beta-Si3N4 (P63/m), C on Si's site next to Ge on Si's site, net spin 1 μB at charge -1 and 0 μB at charge -2
functional: r²SCAN
remark: such values missed their lab check
luminescence band width at 0 K for capture of a hole by the defect with charge -2: 0.78 eV

diamond (C), Na(C), total magnetization (μB): 2 for q = -1, 1 for q = -2
functional: r²SCAN
remark: the spin is unsure; such values missed their lab check
PL band width W(0 K) for electron capture by the -1 state: 0.06 eV

ZnGaInO4 (P2/m), O(i)-O(i) complex, cation-ordered structure, total magnetic moment 1 μB for q = -1 and 0 μB for q = -2
functional: DD-r2SCAN
remark: one charge is never the lowest (negative U); the pair isn't bound at some charges; such values missed their lab check
luminescence band width at 0 K for capture of a hole by the defect with charge -2: 0.48 eV

rhombohedral AlLaO3, Fe(Al), total magnetization (μB): 4 for q = +1, 5 for q = 0
functional: HSE06
remark: such values missed their lab check
PL band width W(0 K) for electron capture by the +1 state: 0.63 eV

zinc-blende BN, substitutional vanadium on the B site, total magnetization (μB): 2 for q = 0, 3 for q = -1
functional: HSE06
remark: such values missed their lab check
luminescence band width at 0 K for capture of a hole by the defect with charge -1: 0.53 eV

hexagonal La2O3, substitutional vanadium on the La site, total magnetization (μB): 0 for q = +2, 1 for q = +1
functional: HSE06
remark: such values missed their lab check
PL band width W(0 K) for electron capture by the +2 state: 0.54 eV

m-ZrO2, Se(O), at the O site with 3 Zr neighbors (average distance 2.09 Å), spin moment 1 μB in the +3 charge state and 0 μB in the +2 charge state
functional: HISS
remark: it has rearranged away from the named sites; one charge is never the lowest (negative U); such values missed their lab check
PL band width W(0 K) for electron capture by the +3 state: 0.55 eV

cubic Y2O3, Sb(Y), at the Y site with 6 O neighbors (average distance 2.28 Å), spin moment 1 μB in the +1 charge state and 0 μB in the 0 charge state
functional: HSE06
remark: one charge is never the lowest (negative U); the host also self-traps holes; such values missed their lab check
luminescence band width at 0 K for capture of a hole by the defect with charge 0: 0.53 eV